{"compound": "Hf6TiN7", "space_group": "I4/mmm, No. 139", "system": "Zr replacing Hf (Zr(Hf)) (site 1 of 3), 16.7% Zr", "method": "MS1", "electronic density of states near the Fermi level (within about 0.4 eV) [states/eV per atom]": 0.326}
{"compound": "Sc2Rh3Ga", "space_group": "P-3m1, No. 164", "system": "neutral Sc vacancy (V(Sc)) (site 1 of 3), 36-atom cell", "method": "r2SCAN", "electronic density of states near the Fermi level (within about 0.4 eV) [states/eV per atom]": 0.301}